{"compound": "a free-standing (112) film of 8 cation layers cut from tetragonal (P42/nmc) HfO2", "system": "indexed on a 3.6 × 3.6 × 5.2 Å cell, at +3% biaxial strain, bare", "method": "HSE06 on r2SCAN+rVV10 geometries", "remark": "not checked against measurements; it may have no barrier to the lower form; only metastable", "γ_surf (mean of both faces, relative to the equally strained crystal) [J/m2]": 1.58, "E_rel (ref. bulk m-phase, P21/c, at zero strain) [meV per cation]": 670.4}
{"compound": "free-standing Hf0.5Zr0.5O2 slab (parent phase: monoclinic P21/c, orientation: (011), cation layers: 8)", "system": "alternating Hf and Zr planes, 3 HCl adsorbed per 38 Å² cell on each surface", "method": "r2SCAN on r2SCAN+rVV10 geometries", "remark": "not checked against measurements", "γ_surf (mean of both faces, relative to the crystal and free HCl at 0 K) [J/m2]": -0.26, "excess energy over the bulk monoclinic (P21/c) polymorph and free HCl molecules at 0 K [meV per cation]": -74.9, "total-energy change on adsorption per HCl added to the pristine slab (negative if stabilizing) [eV]": -1.503}
{"compound": "a free-standing (111) film of 5 cation layers cut from cubic (fluorite, Fm-3m) CeO2", "system": "with 3 HF taken up on each face per 51 Å² cell", "method": "r2SCAN+rVV10", "remark": "not checked against measurements", "γ_surf (mean of both faces, relative to the crystal and free HF at 0 K) [J/m2]": -0.22, "ΔE with bulk fluorite (Fm-3m) and free HF at 0 K as references [meV per cation]": -70.0, "total-energy change on adsorption per HF added to the pristine slab (negative if stabilizing) [eV]": -1.353}
{"compound": "free-standing rutile (P42/mnm) TiO2(001) slab with 10 cation layers", "system": "2×2, N-substituted faces, 2 × (2 N in place of 3 O) on each side per 84 Å² cell", "method": "one-shot HSE06 on r2SCAN+rVV10 orbitals and geometries", "remark": "not checked against measurements", "γ_surf (mean of both faces, relative to the crystal and free NH3 and H2O at 0 K) [J/m2]": 3.00, "energy of the substituted film plus released H2O minus that of the bare film plus consumed NH3, per 3 O replaced by 2 N [eV]": 4.428, "ionisation energy change ΔIE from the bare film (bulk band-edge reference, two-face average) [eV]": 0.15}